A C atom (in C9H16HfN2; bonded to 2 H, N and Hf) of the adsorbed product of the step O-Hf(C5H5)(NMe2)2* + O → O-Hf(C5H5)(NMe2)(NMeCH2)* + OH (earlier: HfCp(NMe2)3 binds at O-H and loses NMe2 as HNMe2) on hydroxylated monoclinic HfO2(-111) surface (2.3 terminal OH/nm², 2.3 bridging OH/nm²) (adsorption density 0.76 nm⁻²) was studied in HSE06 ΔSCF on r2SCAN+rVV10 geometries (remark: its lab check passed, but had no case like this; the product may have lower forms), where its C 1s core-level binding energy (CLBE, from the surface's pre-adsorption vacuum level, aligned to one measured peak) equals 289.67 eV.
A C atom (bonded to O, and to Zr of the surface) of intact adsorbed CO on hydroxylated monoclinic ZrO2(-111), with 4.5 bridging OH per nm² (coverage 0.75 per nm²) was studied in PBEsol ΔSCF on r2SCAN+rVV10 geometries (remark: its lab check passed, but had no case like this; less sure, as electrons probably drifted into a level that the hole pulls down), where its C 1s core-level binding energy (CLBE, from the surface's pre-adsorption vacuum level, aligned to one measured peak) equals 293.05 eV.
Within r2SCAN ΔSCF on r2SCAN+rVV10 geometries, a C atom (in C8H21N3Ta; bonded to 2 H, N and C; one of 2 alike) of the adsorbed product of the step N-Ta(NtBu)(NEt2)2* + NH3 → N-Ta(NtBu)(NH2)(NEt2)* + HNEt2 (earlier: Ta(NtBu)(NEt2)3 binds at N-H and loses NEt2 as HNEt2) on β-Si3N4(0001) with 6.0 NH2 and 6.0 NH per nm² (coverage 0.67 per nm²) (remark: its lab check passed, but had no case like this; the product may have lower forms) is found to have a C 1s core-level binding energy (CLBE, from the surface's pre-adsorption vacuum level, aligned to one measured peak) of 290.10 eV.
Within PBEsol ΔSCF on r2SCAN+rVV10 geometries, a C atom (in a molecule with no bond to the surface; bonded to 3 H and N; one of 4 alike) of intact adsorbed W(NtBu)2(NMe2)2 on SiO2(101) (α-cristobalite, OSiMe3: 2.4 nm⁻², OH: 2.4 nm⁻²) (adsorption density 0.61 nm⁻²) (remark: its lab check passed, but had no case like this; one of several forms of this termination) is found to have a C 1s core-level binding energy (CLBE, from the surface's pre-adsorption vacuum level, aligned to one measured peak) of 289.89 eV.